1. a-SiO2 with an OH site density of 4.1 sites/nm², reaction O-H* + HfI4 → O-HfI3* + HI at a full inhibitor layer of bis(dimethylamino)dimethylsilane (bound by SiMe2(NMe2)2 + H* → SiC4H12N* + C2H7N; 2.1 per nm²), 1.45 nm² supercell, gas pressure 10 Pa: transition-state theory on optB88-vdW//r2SCAN+rVV10 (remark: not checked against measurements; one patch of a glass that a learned potential made; the slab has a lower form; with estimated vibrations) log10 of the site-normalized net reaction rate in s⁻¹ at 150 °C, with competing channels neglected -0.6, log10 of the site-normalized net reaction rate in s⁻¹ at 250 °C, with competing channels neglected -0.8, log10 of the site-normalized net reaction rate in s⁻¹ at 350 °C, with competing channels neglected -0.9